We ran band alignment (HSE06, as a correction to r2SCAN+rVV10) on the (101̄4) surface plane of rhombohedral C60 polymer (carbon) and found that its CBM energy above the H⁺/H₂ level at pH 7 (HSE06) is -0.12 eV, its HSE06 driving force for water oxidation at pH 7 is 0.27 eV and its HSE06 limiting driving force for water splitting at pH 7 on the most stable surface is -0.12 eV.